Compound & Case & Method & Remark & (+1/0) charge transition level above the VBM of Si$_{0.75}$Ge$_{0.25}$ [eV] \\
\hline
O vacancy near the interface of SiO$_2$ on Si$_{0.75}$Ge$_{0.25}$(110) strained to Si & 5.5 Å from interface 2 in a-SiO$_2$, coordinated by 2 Si & HISS & one site in one model; one charge is only metastable; the same calculation in HSE06 missed its lab check & -1.41 \\